Computed values

Formula & Symmetry & Method & E$_f$ [eV atom⁻¹] \\
\hline
tetragonal Ba-Au-Zn-Ga compound BaAuZn$_2$Ga & I4mm, tetragonal & DFT (r2SCAN) & -0.46 \\